{"compound": "intermediate in the gas-phase ligand-exchange reaction RhF6 + SiH2I2 → RhF5I + SiH2FI", "system": "S = 3/2, reacting bonds limited to Rh-F (old) and Si-F (new)", "method": "ωB97X-D3(BJ)", "Si-F distance (bond that the reaction forms) [Å]": 1.66, "Si-F Mayer bond order (bond that the reaction forms)": 0.83}
{"compound": "vapor-phase ligand metathesis of SiF3CH3 with Al(CH3)3 giving SiF2(CH3)2 and Al(CH3)2F", "method": "ωB97X-D3(BJ)", "Si-F distance (reacting bond in the first reactant) [Å]": 1.58, "Si-F Mayer bond order (reacting bond in the first reactant)": 1.15, "Hirshfeld charge on the Si in the first reactant [e]": 0.59, "Al-C distance (reacting bond in the second reactant) [Å]": 1.96, "Al-C Mayer bond order (reacting bond in the second reactant)": 1.05, "Hirshfeld charge on the Al in the second reactant [e]": 0.59}
{"compound": "transition state for gas-phase ligand exchange between WOF4 and SiCl4 to give WOClF3 and SiCl3F", "system": "on the singlet surface", "method": "ωB97X-D3(BJ)", "Si-F distance (forming bond) [Å]": 2.14, "Si-F Mayer bond order (forming bond)": 0.32}
{"compound": "the gas-phase ligand exchange RuH(O)F3 + SiH4 → RuH2(O)F2 + SiH3F", "method": "ωB97X-D3(BJ)", "Si-F distance (new bond in the second product) [Å]": 1.61, "Si-F Mayer bond order (new bond in the second product)": 1.06, "Hirshfeld charge on the Si in the second product [e]": 0.43}
{"compound": "transition state for gas-phase ligand exchange between RhF6 and SiCl4 to give RhClF5 and SiCl3F", "system": "quartet path, step 2 of 2", "method": "ωB97X-D3(BJ)", "Si-F distance (bond that the reaction forms) [Å]": 1.60, "Si-F Mayer bond order (bond that the reaction forms)": 1.02}
{"compound": "intermediate in the aqueous cleavage of the Si-F bond of Si(OH)3-F by OH⁻", "system": "1 further explicit water, etchant at 1 mol/L, associative path; at this point: adduct", "method": "B3LYP-D4/C-PCM", "Si-F distance (bond to the leaving group) [Å]": 1.776}